Simulation summary

[AMSET without the carriers' screening of phonons (r2SCAN's bands fitted to HSE06's, with spin-orbit coupling)] Mg2In2Se5 (space group P-3m1): fraction of electron scattering due to polar phonons in the pure crystal at 900 K = 97 %, thermoelectric power factor (PF) anisotropy ratio, best/worst axis, with electron doping optimised for the best axis (AMSET, T = 900 K) = 3.4, maximum n-type power factor along the best axis at 900 K (AMSET) = 3.7 μW/(cm K²), σ (AMSET, n_e = 10¹⁹ cm⁻³, T = 900 K) = 63 S/cm, μ_e (n = 10¹⁹ cm⁻³, 900 K, AMSET) = 39 cm²/(V s)
[r2SCAN] La4ThSb5 (space group I4/m, #87): compression modulus = 61 GPa
[r2SCAN] LaRuSi2 (space group P21/m, #11): D_calc = 6.43 g/cm3, formation energy with respect to competing phases = -25 meV atom⁻¹, cohesive energy E_c = 5.77 eV/atom, N(E_F) = 0.42 per eV per atom
[DD-RSH-CAM with spin-orbit coupling] YSbO4 (space group P-1, #2): calculated VBM–CBM gap = 5.67 eV
[r2SCAN] ZnTa2O6 (space group P42/mnm, #136): phononic thermal conductivity κ_ph parallel to the crystallographic a axis at 300 K from the BTE at the r2SCAN level = 4.67 W/(m·K), lattice thermal conductivity along the b axis at 300 K (BTE, r2SCAN) = 4.67 W/(m·K), c-axis lattice thermal conductivity at 300 K from the Boltzmann transport equation with r2SCAN = 4.07 W/(m·K), phonon mean free path at 50% cumulative lattice thermal conductivity at 300 K (BTE, r2SCAN) = 12.0 nm, isotopically pure average lattice thermal conductivity at 300 K (r2SCAN, BTE) = 4.49 W/(m·K), four-phonon contribution to the total scattering rate of heat-carrying phonons at 300 K (BTE, r2SCAN) = 13.5 %
[r2SCAN] YCu4In (space group F-43m, #216): heat of formation = -0.31 eV/atom
[phonons alone in PBEsol, with the spins held in order, at 300 K] inverse Heusler Fe2CoAl: phonon-limited electrical resistivity at 300 K = 12.35 micro-ohm cm, phonon-limited electron mean free path at 300 K = 14.8 nm
[r2SCAN+rVV10] BeZnSn2As4 (space group I-4, #82): D_calc = 5.42 g/cm3, formation energy with respect to competing phases = 5 meV atom⁻¹, cohesive energy E_c = 3.34 eV/atom